DFT results

According to rev-vdW-DF2, Hf(NH2)Br4 adsorbed on Hf/N-terminated HfN(100) has a N-H bond length within the adsorbate of 1.03 Å.